Computed values

PET-OMAD-S (machine-learned potential) gives La2Ru6Si3Ge (No. 187) (remark: doubtful: the cell and its end members may not have kept one structure) an excess enthalpy over a mechanical mixture of P6/mmm LaRu3Ge2 and P6/mmm LaRu3Si2 of 1.396 meV per atom.